clean In0.5Ga0.5As(110), N atom (bonded to 2 H and N, and to Ga of the surface) of intact adsorbed N2H4, coverage 0.69 per nm²; PBEsol ΔSCF on r2SCAN+rVV10 geometries (remark: not checked against measurements; the alloy is an ordered stand-in); core-level N 1s binding-energy shift (relative to N bonded to 2 H and N in gaseous N2H4): -0.34 eV
non-crystalline HfO2 carrying 6.7 OH per nm² of surface, N atom (in C8H24N4Ta; bonded to 2 C and Ta, and to Hf of the surface) of the adsorbed product of the step O-H* + Ta(NMe2)5 → O-Ta(NMe2)4* + HNMe2, coverage 0.84 per nm²; r2SCAN ΔSCF on r2SCAN+rVV10 geometries (remark: not checked against measurements; one small patch, and a learned potential made the glass; the product may have lower forms); core-level N 1s binding-energy shift (relative to N bonded to 2 C and Ta in gaseous Ta(NMe2)5, a mean over 5 such atoms): -0.03 eV; initial-state part of the N 1s shift (relative to N bonded to 2 C and Ta in gaseous Ta(NMe2)5, a mean over 5 such atoms): 0.76 eV; final-state (screening) part of the N 1s shift (relative to N bonded to 2 C and Ta in gaseous Ta(NMe2)5, a mean over 5 such atoms): -0.79 eV
non-crystalline Al2O3 carrying 7.2 OH per nm² of surface, N atom (in C8H25N4Zr; bonded to 2 C and Zr; one of 3 alike) of reacted Zr(NMe2)4 (turned into C8H25N4Zr (with H from the slab, on O)), coverage 0.45 per nm²; HSE06 ΔSCF on r2SCAN+rVV10 geometries (remark: not checked against measurements; one small patch, and a learned potential made the glass; the surface is metastable, as it has a lower form; other products may be lower); core-level N 1s binding-energy shift (relative to N bonded to 2 C and Zr in gaseous Zr(NMe2)4): -0.57 eV
bare Ta(110), N atom (bonded to 2 C and Si, and to Ta of the surface) of intact adsorbed SiMe3(NMe2), coverage 0.81 per nm²; PBEsol ΔSCF on r2SCAN+rVV10 geometries (remark: not checked against measurements); core-level N 1s binding-energy shift (relative to N bonded to 2 C and Si in gaseous SiMe3(NMe2), after adding the adsorbate-free surface's work function): 0.79 eV
hydroxylated (0001) surface of hexagonal La2O3 with 10.0 OH groups per nm², N atom (in C6H16N2Zr; bonded to 2 C and Zr; accepting an H bond from O; one of 2 alike) of the adsorbed product of the step O-H* + O-Zr(NEtMe)3* → (O)2Zr(NEtMe)2* + HNEtMe (earlier: Zr(NEtMe)4 binds at O-H and loses NEtMe as HNEtMe), coverage 0.83 per nm²; PBEsol ΔSCF on r2SCAN+rVV10 geometries (remark: not checked against measurements; one of several forms of this termination; the surface is metastable, as it has a lower form; the product may have lower forms; a little less sure, as it converged slowly); core-level N 1s binding-energy shift (relative to N bonded to 2 C and Zr in gaseous Zr(NEtMe)4): -1.90 eV
bare C54-TiSi2(001), N atom (bonded to H, C and Si) of intact adsorbed SiH2(NHtBu)2, coverage 0.64 per nm²; r2SCAN ΔSCF on r2SCAN+rVV10 geometries (remark: not checked against measurements; the thin slab distorts; the surface is metastable, as it has a lower form; at best metastable, as a reacted form is lower); core-level N 1s binding-energy shift (relative to N bonded to H, C and Si in gaseous SiH2(NHtBu)2, after adding the adsorbate-free surface's work function): -1.18 eV; initial-state part of the N 1s shift (relative to N bonded to H, C and Si in gaseous SiH2(NHtBu)2, after adding the adsorbate-free surface's work function): 0.88 eV; final-state (screening) part of the N 1s shift (relative to N bonded to H, C and Si in gaseous SiH2(NHtBu)2, after adding the adsorbate-free surface's work function): -2.06 eV
bare CoSi2(111) slab whose topmost trilayer is Si–Co–Si, N atom (bonded to 2 C and Ta; N-C 1.45 to 1.46 Å, N-Ta 1.98 Å) of intact adsorbed Ta(NMe2)5, coverage 0.91 per nm²; r2SCAN ΔSCF on r2SCAN+rVV10 geometries (remark: not checked against measurements; at best metastable, as a reacted form is lower; the hole is probably overscreened in this small cell; a charge-transfer final state, so the main line may lie higher); core-level N 1s binding-energy shift (relative to N bonded to 2 C and Ta in gaseous Ta(NMe2)5, a mean over 5 such atoms, after adding the adsorbate-free surface's work function): 1.55 eV; final-state (screening) part of the N 1s shift (relative to N bonded to 2 C and Ta in gaseous Ta(NMe2)5, a mean over 5 such atoms, after adding the adsorbate-free surface's work function): -1.16 eV
bare Ir(111), N atom (in C9H17N2Zr; bonded to 2 C and Zr, and to Ir of the surface; one of 2 alike) of reacted ZrCp(NMe2)3 (split into C9H17N2Zr (on Ir) and C2H6N (on Ir)), coverage 0.98 per nm²; PBEsol ΔSCF on r2SCAN+rVV10 geometries (remark: not checked against measurements; other products may be lower); core-level N 1s binding-energy shift (relative to N bonded to 2 C and Zr in gaseous ZrCp(NMe2)3, a mean over 3 such atoms, after adding the adsorbate-free surface's work function): 1.48 eV
α-cristobalite-type SiO2(101) with a surface fluorine concentration of 4.9 × 10¹⁸ atoms m⁻², N atom (in C6H18N3Zr; bonded to 2 C and Zr, and to Si of the surface) of reacted Zr(NMe2)4 (split into C6H18FN3Zr (with F from the slab, on O and Si) and C2H6N (on Si)), coverage 0.61 per nm²; HSE06 ΔSCF on r2SCAN+rVV10 geometries (remark: not checked against measurements; other products may be lower); core-level N 1s binding-energy shift (relative to N bonded to 2 C and Zr in gaseous Zr(NMe2)4): 2.40 eV
(001)-oriented anatase TiO2 after surface hydroxylation (4.7 × 10¹⁴ terminal OH groups/cm²), N atom (in C9H24N3Ti; bonded to 2 C and Ti; one of 3 alike) of the adsorbed product of the step O-H* + Ti(NEtMe)4 → O-Ti(NEtMe)3* + HNEtMe, coverage 0.78 per nm²; r2SCAN ΔSCF on r2SCAN+rVV10 geometries (remark: not checked against measurements; the real surface's full reconstruction is left out; the product may have lower forms); core-level N 1s binding-energy shift (relative to N bonded to 2 C and Ti in gaseous Ti(NEtMe)4): 0.22 eV; initial-state part of the N 1s shift (relative to N bonded to 2 C and Ti in gaseous Ti(NEtMe)4): 1.06 eV; final-state (screening) part of the N 1s shift (relative to N bonded to 2 C and Ti in gaseous Ti(NEtMe)4): -0.84 eV
wurtzite GaN in P63mc, Li on Ga's site next to a vacancy of N, charge -1, atom: N with 3 Ga at 1.88 to 1.90 Å and 1 Li at 1.95 Å, 2.0 Å from the defect; r2SCAN ΔSCF (remark: such values missed their lab check); core-level N 1s binding-energy shift (relative to the perfect crystal): -1.34 eV; initial-state part of the N 1s shift (relative to the perfect crystal): -1.42 eV; final-state (screening) part of the N 1s shift (relative to the perfect crystal): 0.08 eV
SiO2-covered Si3N4, N atom (bonded to 3 Si at 1.67 to 1.79 Å; 3.3 Å from the defect's centre; 4.1 Å into the amorphous Si3N4 from the interface) at a Si dangling bond (backed by three N) with B in place of the Si (charge 0; 6.6 Å into the amorphous Si3N4 from the interface) in a stack; PBEsol ΔSCF on HSE06 geometries (remark: atoms' shifts narrowly missed their lab check; one small model of the interface); core-level N 1s binding-energy shift (relative to the same atom without the defect): -0.03 eV; initial-state part of the N 1s shift (relative to the same atom without the defect): -0.04 eV; final-state (screening) part of the N 1s shift (relative to the same atom without the defect): 0.01 eV
(111) face of TiN with NH filling all positions of the missing next nitrogen layer, N atom (in C7H13N2Ti; bonded to 2 H and Ti; accepting an H bond from N, donating an H bond to N) of the adsorbed product of the step N-Ti(C5H5)(NMe2)2* + NH3 → N-Ti(C5H5)(NH2)(NMe2)* + HNMe2 (earlier: TiCp(NMe2)3 binds at N-H and loses NMe2 as HNMe2), coverage 1.08 per nm²; RPBE ΔSCF on r2SCAN+rVV10 geometries (remark: not checked against measurements; an idealized termination; the product may have lower forms; the hole is probably overscreened in this small cell); core-level N 1s binding-energy shift (relative to N bonded to 3 H in gaseous NH3, after adding the adsorbate-free surface's work function): -5.03 eV
rocksalt MgO, Al_{Mg}–N_{O} center, charge 0, atom: N with 1 Al at 1.90 Å and 5 Mg at 2.07 to 2.14 Å, part of the defect; HSE06 ΔSCF on r2SCAN geometries (remark: such values missed their lab check); core-level N 1s binding-energy shift (relative to N on O's site at charge -1): 1.01 eV
clean RuAl(110), N atom (in C11H22HfN3; bonded to 2 C and Hf, and to Ru of the surface) of reacted HfCp(NMe2)3 (split into C11H22HfN3 (on Al and Ru) and H (on Ru)), coverage 1.00 per nm²; RPBE ΔSCF on r2SCAN+rVV10 geometries (remark: not checked against measurements; other products may be lower); core-level N 1s binding-energy shift (relative to N bonded to 2 C and Hf in gaseous HfCp(NMe2)3, a mean over 3 such atoms, after adding the adsorbate-free surface's work function): 0.06 eV
SiO2/GaN stack with interfaces on the polar GaN faces, N atom (bonded to 3 Ga at 1.83 to 1.84 Å; 0.0 Å from the defect's centre; 1.0 Å into the GaN from the interface at the N face (000-1) of GaN) at an N dangling bond (backed by three Ga) (charge -1; 1.0 Å into the GaN from the interface at the N face (000-1) of GaN) in a stack; HSE06 ΔSCF (remark: atoms' shifts narrowly missed their lab check; one small model of the interface); core-level N 1s binding-energy shift (relative to the same atom without the defect): -2.68 eV
pristine Co(0001), N atom (bonded to 3 Si, and to Co of the surface) of intact adsorbed trisilylamine, coverage 1.19 per nm²; PBEsol ΔSCF on r2SCAN+rVV10 geometries (remark: not checked against measurements; at best metastable, as a reacted form is lower); core-level N 1s binding-energy shift (relative to N bonded to 3 Si in gaseous SiH3(NSi2H6), after adding the adsorbate-free surface's work function): -1.44 eV
amorphous Ta2O5 layer between (001)-oriented TiN electrodes with an additional 5.2 oxygen atoms per square nanometre, N atom (bonded to 6 Ti at 2.08 to 2.30 Å; 2.9 Å from the defect's centre; 2.1 Å into the electrode from the electrode's outer plane) at an N vacancy (in the electrode's outer plane) in a stack; r2SCAN ΔSCF (remark: atoms' shifts narrowly missed their lab check; one small model of the interface); core-level N 1s binding-energy shift (relative to the same atom without the defect): 0.22 eV
c-In2O3, N_{O}–Ti_{In} center, charge +2, on the In site with 6 O at 2.13 to 2.23 Å, atom: N with 1 O at 1.51 Å, 1 Ti at 1.93 Å and 2 In at 2.36 Å, part of the defect; r2SCAN ΔSCF (remark: such values missed their lab check); core-level N 1s binding-energy shift (relative to N on O's site at charge -1): 3.64 eV; initial-state part of the N 1s shift (relative to N on O's site at charge -1): 3.30 eV; final-state (screening) part of the N 1s shift (relative to N on O's site at charge -1): 0.34 eV
4H-SiC in #186, N_{C}–Si_{C} center, 4H polytype, charge -1, on the C site with 4 Si at 1.89 Å and the C site with 4 Si at 1.88 to 1.90 Å, atom: N with 4 Si at 1.78 to 2.14 Å, part of the defect; HSE06 ΔSCF on r2SCAN geometries (remark: such values missed their lab check); core-level N 1s binding-energy shift (relative to N on C's site at charge +1): -2.43 eV
BN in #216, Si_{B}–V_{B} center, charge -2, atom: N with 3 B at 1.46 Å, 1.7 Å from the defect; HSE06 ΔSCF on r2SCAN geometries (remark: such values missed their lab check); core-level N 1s binding-energy shift (relative to the perfect crystal): -3.82 eV
Si3N4 on the polar faces of GaN, N atom (bonded to 3 Si at 1.72 to 1.73 Å; 2.8 Å from the defect's centre; 3.5 Å into the amorphous Si3N4 from the interface at the Ga face (0001) of GaN) at an N vacancy (charge +3; 5.1 Å into the amorphous Si3N4 from the interface at the Ga face (0001) of GaN) in a stack; PBEsol ΔSCF on HSE06 geometries (remark: atoms' shifts narrowly missed their lab check; one small model of the interface; includes a wider rearrangement of the stack; a lower structure may be missing; includes this model's interface dipole); core-level N 1s binding-energy shift (relative to the mean line inside the GaN without the defect): 1.18 eV; initial-state part of the N 1s shift (relative to the mean line inside the GaN without the defect): 0.32 eV; final-state (screening) part of the N 1s shift (relative to the mean line inside the GaN without the defect): 0.86 eV
SiO2/Al0.25Ga0.75N stack with interfaces on the polar Al0.25Ga0.75N faces, N atom (bonded to 1 Al at 1.80 Å and 3 Ga at 1.90 to 1.96 Å; 1.9 Å from the defect's centre; 1.6 Å into the Al0.25Ga0.75N from the interface at the metal face (0001) of Al0.25Ga0.75N) at a Ga dangling bond (backed by three N) (charge +1; 0.7 Å into the Al0.25Ga0.75N from the interface at the metal face (0001) of Al0.25Ga0.75N) in a stack; HSE06 ΔSCF (remark: atoms' shifts narrowly missed their lab check; one small model of the interface); core-level N 1s binding-energy shift (relative to the same atom without the defect): 0.53 eV
pristine wurtzite ZnO(10-10), N atom (in C2H6N; bonded to 2 C, and to 2 Zn of the surface) of the adsorbed product of the step Sn(NMe2)4 → Sn(NMe2)3* + NMe2*, coverage 0.75 per nm²; HSE06 ΔSCF on r2SCAN+rVV10 geometries (remark: not checked against measurements; the product may have lower forms); core-level N 1s binding-energy shift (relative to N bonded to 2 C and Sn in gaseous Sn(NMe2)4): -0.43 eV